Computed values

crystal & space group & functional & ΔH$_{f}$ [eV/atom] \\
\hline
CuO$_{4}$PdSr$_{2}$ & P2$_{1}$/m & r2SCAN+rVV10 & -1.91 \\
Lu$_{2}$O$_{5}$Sr$_{2}$ & Cmcm & HSE06 & -3.23 \\
Ba$_{2}$Sn & Pnma & r2SCAN & -0.77 \\
PtZnGa & Pnma & r2SCAN & -0.55 \\
As$_{3}$Fe$_{3}$Ge$_{4}$ & Im$\bar{3}$m & r2SCAN & 0.09 \\
CeGdRu6C2 & Fm-3m & r2SCAN & -0.23 \\
LiF·2H$_{2}$O & P4$_{2}$/m & r2SCAN+rVV10 & -1.57 \\
Lu3O4Cl & Cm & HSE06 & -3.41 \\
Cu$_{2}$F$_{5}$K & Cmmm & r2SCAN & -2.15 \\
F$_{14}$N$_{3}$Re$_{3}$ & P1 & r2SCAN & -1.91 \\
CsMnSe$_{4}$V & I$\bar{4}$ & r2SCAN & -1.02 \\
AgO$_{3}$Rh & R$\bar{3}$c & r2SCAN & -0.43 \\
Ca(OH)$_{2}$·H$_{2}$O & Pmc2$_{1}$ & r2SCAN+rVV10 & -1.68 \\
GeO$_{6}$Si$_{2}$ & Fdd2 & r2SCAN & -2.58 \\
NdZr2Mn6Si6 & I4/mmm & r2SCAN & -0.58 \\
Ti2V & P63/mmc & PBEsol & 0.10 \\
In$_{3}$RbS$_{4}$ & I422 & r2SCAN+rVV10 & -0.85 \\
BaCaHN & P4/nmm & r2SCAN & -0.59 \\
ErScCuZn & P4/nmm & r2SCAN & -0.32 \\
Al$_{4}$Cu$_{3}$Rh & Im$\bar{3}$m & r2SCAN & -0.47 \\
Hf4Mn5Fe3 & Amm2 & r2SCAN & -0.18 \\
CuGaLiSe$_{3}$ & Cc & r2SCAN & -0.69 \\
HMgNa$_{3}$O$_{8}$P$_{2}$ & P$\bar{1}$ & r2SCAN & -2.43 \\
CuFePt$_{2}$ & Cmmm & r2SCAN & -0.27 \\